Simulation summary

Formula, Case, Method, Hirshfeld charge on the W atom [e], Hirshfeld charge on the lone O on the central W [e], Hirshfeld charge on each Cl atom [e], Hirshfeld charge on the tetrahydrofuran ligand [e], Hirshfeld spin population on the W atom, Hirshfeld spin population on the lone O on the central W
gaseous WOCl4(thf)⁻, "doublet, anion of: tetrachlorooxo(tetrahydrofuran)tungsten", ωB97X-D3(BJ), 0.48, -0.31, -0.30, 0.02, 0.81, -0.04